First-principles data

In2Cu2NiAgZr2 [P-4m2, #115] by optPBE-vdW -> density of states within about 0.2 eV of the Fermi level 0.278 states/eV per atom
Ga2MgSe2S2 [C2, #5], in the unit cell of MgAl2Se2S2 by MS2 (remark: doubtful) -> hole mass (harmonic mean over directions) 0.606 m_e
BSe (boron monoselenide) [R3m, #160] by rev-vdW-DF2 -> bulk modulus 51 GPa
V2Ti3N4 [C2/m, #12], at 16 GPa by r²SCAN -> volume 9.4 Å³ per atom